DFT results

Within LAK on r2SCAN geometries, an O atom (neighbours Zn at 1.87 Å (which has 4 O), Zn at 1.93 Å (5 O), Ga at 1.95 Å (5 O); 2.6 Å from the defect) at interstitial H (charge -1; as H on metal; nearest metals Ga at 1.8 Å, In at 1.9 Å, Ga at 2.7 Å, Zn at 3.0 Å and In at 3.1 Å) in amorphous InGaZnO4 (remark: such values missed their lab check; a learned potential made the glass; usually not the lowest form at this charge) is found to have a C_Q(¹⁷O) of 1.43 MHz and an asymmetry ηQ of the quadrupole coupling tensor of 0.77.

Within HSE06 on r2SCAN geometries, an O atom (bonded to 2 Ga and 2 Zn; 2.53 Å from the defect) at interstitial H (charge +1; as a hydroxyl; nearest metals Zn at 2.4 Å, Ga at 2.4 Å, Ga at 2.5 Å, Ga at 2.5 Å and Zn at 2.6 Å) in amorphous mixed oxide of indium, gallium and zinc in the atomic proportions 1:3:6 (remark: such values missed their lab check; a learned potential made the glass; includes a lasting rearrangement of the glass) is found to have a C_Q(¹⁷O) of 2.86 MHz.

An O atom (bonded to 1 In, 1 Ga and 2 Zn at 1.86 to 2.20 Å) (the higher in coupling of 2 such) in amorphous mixed oxide of indium, gallium and zinc in the atomic proportions 2:1:3 (melt-quench model no. 2, without defects) was studied in r2SCAN with semicore states (remark: such values missed their lab check; a learned potential made the glass), where its C_Q(¹⁷O) equals 2.60 MHz.

An O atom (bonded to 2 In and 2 Zn; 3.07 Å from the defect) at an O vacancy (charge +2; the missing O was bonded to 2 In and 2 Zn; nearest metals In at 2.1 Å, Zn at 2.6 Å, Zn at 2.6 Å, In at 2.7 Å and Zn at 3.2 Å) in amorphous indium-zinc oxide (1:3 In:Zn) was studied in HSE06 on r2SCAN geometries (remark: such values missed their lab check; a learned potential made the glass; includes a lasting rearrangement of the glass), where its C_Q(¹⁷O) equals 1.04 MHz.

An O atom (bonded to 1 In, 1 Ga and 1 Zn; 2.67 Å from the defect) at interstitial H (charge -1; as H on metal; nearest metals Zn at 1.7 Å, Zn at 1.8 Å, In at 2.4 Å, In at 3.2 Å and Ga at 3.2 Å) in amorphous mixed oxide of indium, gallium and zinc in the atomic proportions 4:2:3 was studied in HSE06 on r2SCAN geometries (remark: such values missed their lab check; a learned potential made the glass; usually not the lowest form at this charge; includes a lasting rearrangement of the glass), where its C_Q(¹⁷O) equals 5.15 MHz.

Within r2SCAN meta-GGA, an O atom (bonded to 2 Ga and 1 Zn at 1.85 to 2.06 Å) in amorphous mixed oxide of indium, gallium and zinc in the atomic proportions 1:3:2 (melt-quench model no. 4, without defects) (remark: such values missed their lab check; a learned potential made the glass) is found to have a C_Q(¹⁷O) of -4.42 MHz and an asymmetry ηQ of the quadrupole coupling tensor of 0.63.

Within LAK on r2SCAN geometries, an O atom (bonded to 2 In and 2 Ga; 2.45 Å from the defect) at an O vacancy holding one H (charge +1; as H on metal; the missing O was bonded to 1 In and 2 Ga; nearest metals Ga at 1.8 Å, In at 1.9 Å, Ga at 2.2 Å, Ga at 3.6 Å and Ga at 3.7 Å) in amorphous In-Ga-Zn oxide (In:Ga:Zn = 1:2:1) (remark: such values missed their lab check; a learned potential made the glass; includes a lasting rearrangement of the glass; the sign means little, as η is near 1) is found to have a C_Q(¹⁷O) of -3.96 MHz.

An O atom (bonded to 4 In at 2.13 to 2.28 Å) in amorphous In2O3 (defect-free, quenched sample 2) was studied in r2SCAN with semicore states (remark: such values missed their lab check; a learned potential made the glass), where its C_Q(¹⁷O) equals -1.49 MHz.